SOGGA gives the (010) surface of CuGa2AsSe2 (Cmc21) (6.8 Å film) an ionization potential of 5.0 eV.
r2SCAN+D3(BJ)-ATM predicts that Cs₃AuGe₄(100) surface (No. 59) (10.7 Å thick film) has an ionization potential of 2.6 eV.
r2SCAN predicts that CsRbO(112̄0) surface (No. 160) (6.2 Å thick film) has an ionization potential of 2.3 eV.
r2SCAN gives the (010) surface of KAsF6 (C2/m) (3.8 Å film) an ionization potential of 9.9 eV.
r2SCAN+D3(BJ)-ATM gives a sheet of Cu2SnCl6 an ionization potential of 6.0 eV.
r2SCAN+D3(BJ) predicts that the (10-10) surface of KRhTe2 (P-3m1) (14.1 Å film) has an ionization potential of 4.2 eV.
MS0 gives ordered Mg₀.₂Cd₀.₈S₀.₆Se₀.₄(112̄0) surface (No. 160) (4.2 Å thick film) an ionization potential of 6.1 eV.
PBEsol predicts that Ba₃Mg₂As₄(010) surface (No. 12) (6.8 Å thick film) has an ionization potential of 3.1 eV.
HSE06 gives a thin film exposing the (101̄0) face of MgCd₂S₃ (~10 Å thick ({211} of the parent cubic lattice), outermost Cd replaced by Mn) an ionization potential of 5.9 eV.
r2SCAN+rVV10 gives the (110) surface of Pb4SnTe5 (I4/mmm) (9.6 Å film) an ionization potential of 4.5 eV.
TASK predicts that a 2D slab of ordered SnS₀.₅Se₁.₅ (No. 8) (1-layer-thick film) (remark: doubtful) has an ionization potential of 6.4 eV.
r2SCAN+D3(BJ) gives the V_F (q = 0) defect (site 3 of 3) in a sheet of Sn₂HfF₈ (periodic cell with 33 atoms) (remark: doubtful) an ionization potential of 4.5 eV.
r2SCAN+D3(BJ) predicts that a 2D slab of SnTeS₄ (No. 31) (3-layer stack) has an ionization potential of 6.1 eV.
LDA predicts that scheelite ZrGeO₄(101) surface (8.8 Å thick film) has an ionization potential of 6.2 eV.
r2SCAN gives RbMgCrF₆(112̄0) surface (No. 149) (5.2 Å thick film) an ionization potential of 6.8 eV.
WC gives SnHg₃Se₄(100) surface (No. 121) (12.5 Å thick film) an ionization potential of 4.8 eV.
optPBE-vdW gives a sheet of TeSe2 (R-3m) (3 layers) an ionization potential of 5.8 eV.
r2SCAN+SOC predicts that Li₂CaAg₂As₂(101̄1) surface (No. 166) (7.5 Å thick film) has an ionization potential of 3.5 eV.
PBEsol+D3(BJ) predicts that a sheet of CaI2 (R-3m) (4 layers) has an ionization potential of 6.6 eV.
r2SCAN+rVV10 predicts that the V_C (q = 0) defect in a sheet of CoC₄N₂H₄Cl₂ (periodic cell with 26 atoms) (remark: doubtful) has an ionization potential of 5.4 eV.
LDA gives BaAg₂GeS₄(001) surface (No. 23) (15.9 Å thick film) an ionization potential of 5.2 eV.
LDA predicts that a 2D slab of ordered SnPtS₀.₅Se₃.₅ (No. 8) (2-layer stack) (remark: doubtful) has an ionization potential of 5.8 eV.
r2SCAN gives CdSbP(100) surface (No. 5) (8.8 Å thick film) an ionization potential of 4.9 eV.
LDA predicts that a 2D slab of TlCdFBr₂ (No. 11) (1-layer-thick film) has an ionization potential of 6.5 eV.